Computed values

* baddeleyite (ZrO2), Cl_O–H_i complex, charge +1, spin 1/2, on the O site with 3 Zr at a mean 2.09 Å, about C1 symmetry, nucleus: Zr with 7 O at 2.05 to 2.29 Å, 3.17 Å from the atom with the most spin: PBEsol on HSE06 geometries (remark: hardly checked against measurements for such a metal; this charge is never the stable one; much of the isotropic part may be the PAW potential's error; the isotropic part is numerically unsure by about 3 MHz; the orbital term is left out, and may be large; the isotropic part lacks core polarization) isotropic component of the ⁹¹Zr hyperfine tensor 17.9 MHz
* HfZrO4 in Pc, monoclinic, C_O–Y_Zr complex, polar orthorhombic phase, Hf and Zr in alternate (001) planes, charge +2, spin 1/2, on the O site with 2 Hf and 2 Zr at a mean 2.19 Å, about C1 symmetry, nucleus: Zr with 6 O at 2.06 to 2.19 Å and 1 C at 2.34 Å, 2.34 Å from the atom with the most spin: HSE06 (remark: the isotropic part is numerically unsure by about 3 MHz; the isotropic part lacks core polarization) isotropic component of the ⁹¹Zr hyperfine tensor 0.62 MHz